We ran PBE+U on NaMnPbO4 [Cmcm, #63] and found that its largest single-site spin moment (m_max) is 2.010 μB. When LiYCr3O8 [P3m1, #156] is calculated with DFT-r2SCAN, the largest single-site spin moment (m_max) is 2.190 μB.